With rev-vdW-DF2, we obtain for adsorbed H$_2$O on Ru(10$\bar{1}$5) a minimum adsorbate–surface O–Ru distance of 2.24 Å and a longest intra-adsorbate O-H bond length of 0.99 Å.